Simulation summary

Co3Fe/hafnium oxide | r2SCAN meta-GGA (remark: a learned potential made the glass) | work function of the metal surface exposed by separating the interface 4.304 eV | work of separation W_sep without relaxation 2.044 J/m²
largely disordered AlSc/alumina, with 4.5 interfacial O atoms per nm² | r2SCAN meta-GGA (remark: a learned potential made the glass) | work function of the metal surface exposed by separating the interface 3.141 eV
Zr3Mn/hafnium silicate | r2SCAN meta-GGA (remark: a learned potential made the glass) | work function of the metal surface exposed by separating the interface 3.217 eV | work of separation W_sep without relaxation 2.403 J/m²
Fe3Mg/alumina | r2SCAN meta-GGA (remark: a learned potential made the glass) | work function of the metal surface exposed by separating the interface 3.403 eV | work of separation W_sep without relaxation 1.950 J/m²